Crystal; Case; Method; Remark; Result
the reaction Mo(NH3)(CO)3* → Mo(CO)3* + NH3* on Mo/N-terminated β-Mo2N(001); -; rev-vdW-DF2; this method missed its lab check; activation energy from the adsorbed reactant 0.89 eV
amorphous InGaZnO4; "O atom (bonded to 1 In, 1 Ga and 1 Zn; 3.42 Å from the defect) at an O vacancy (charge +2; the missing O was bonded to 2 In and 2 Zn; nearest metals Zn at 2.1 Å, In at 2.3 Å, In at 2.4 Å, Zn at 2.6 Å and Ga at 3.2 Å)"; r²SCAN; "not checked against measurements; a learned potential made the glass; without the cell's charged background, about 0.2 eV higher per unit of positive charge; with the core hole its sign may differ"; "initial-state ΔBE(O 1s) vs. the O mean in the defect-free film -0.07 eV; initial-state O 1s core-level binding energy shift relative to the same atom in the defect-free structure 0.28 eV"
(0001)-oriented α-Al2O3 with its surface hydroxylated to 15.3 bridging OH per nm²; intact adsorbed ZrF4, adsorbate coverage of 0.73 per nm²; r2SCAN on r2SCAN+rVV10 geometries; -; ΔE_vac relative to the adsorbate-free surface 1.80 eV
α-GaN; V_Ga–Si_Ga pair, charge 0, spin 1, about C1 symmetry, nucleus: Ga with 4 N at 1.93 to 1.95 Å, 3.89 Å from the atom with the most spin; HSE; "the ground state is unsure; the isotropic part lacks core polarization"; "⁶⁹Ga A-tensor eigenvalue of least magnitude -44.8 MHz; ⁶⁹Ga principal hyperfine coupling constant (second largest in magnitude) -49.3 MHz; largest-magnitude principal value of the ⁶⁹Ga hyperfine tensor -50.8 MHz"
a-HfO2 (6.7 OH/nm²); full inhibitor layer of isopropanol (bound by iPrOH + OH* → C3H7O* + H2O), surface cell area 1.19 nm², 5.0 molecules nm⁻²; rev-vdW-DF2//r2SCAN+rVV10; "r2SCAN+rVV10 missed its lab check on layers' densities and losses; one patch of a glass that a learned potential made; the full layer is unfavourable at 200 °C and 100 Pa"; "mean ΔE_rxn per molecule 0.00 eV; reaction energy of putting back the most weakly held molecule 0.38 eV"
C-doped m-Hf0.5Zr0.5O2 (P21/c), 6.25 cat% C; relaxed lattice parameters and positions (zero stress), one Hf15Zr15C2O64 SQS, no configurational averaging; HSE06 on r2SCAN+rVV10 geometries; not checked against measurements; "top of the occupied states relative to that of the polar Pca2_1 phase, anion-aligned -0.06 eV; CBM relative to the polar Pca21 phase's CBM, anion-aligned 0.09 eV"
gaseous InCl3(OMe2)⁻; doublet, anion of: trichloro(dimethyl ether)indium; ωB97X-D3(BJ); -; maximum bond angle θ(Cl-In-O) 82 degrees
ligand-exchange pathway from GeCl4 + Si2H6 to GeHCl3 + SiH3SiH2Cl in the gas phase; -; PW6B95-D3(BJ)//ωB97X-D3(BJ); not checked against measurements; reaction enthalpy ΔHr (298 K) -26.5 kJ/mol